Calculated properties

Q: What does r2SCAN meta-GGA give for a freestanding (112) thin film (t = 1.17 nm) of Al3Hf (space group I4/mmm) (D022-type, 5 atomic planes)?
A: The density of states at the Fermi level is 0.383 states/(eV atom).

Q: What does r²SCAN+rVV10 give for B3-type Zn0.67Mg0.33O:Zr with cation-site occupancies of 4.17% Zr and 4.17% compensating vacancies (zero external stress, random alloy modelled by one Zn28Mg16Zr2O48 SQS)?
A: The volume per cation site is 23.43 Å³.

Q: What does ωB97X-D3(BJ) give for the protolytic elimination of HF from RuOF4 + HI to form RuOF3I in the gas phase?
A: The Ru-F distance (reacting bond in the first reactant) is 1.83 Å, the Ru-F Mayer bond order (reacting bond in the first reactant) is 0.83, the Hirshfeld charge on the Ru in the first reactant is 1.00 e, the H-I distance (reacting bond in the second reactant) is 1.61 Å and the H-I Mayer bond order (reacting bond in the second reactant) is 0.99.

Q: What does RPBE on r²SCAN geometries give for Ge_i diffusion in HfC (hafnium monocarbide) (space group Fm-3m) (remark: not checked against measurements)?
A: The migration barrier (in all three dimensions) is 2.93 eV, the solution energy at the highest saddle (against bulk Ge) is 9.49 eV, the energy of the true interstitial above the lowest form, where it takes a host atom's site is 1.14 eV and the migration barrier as a true interstitial, never resting on a host atom's site is 1.80 eV.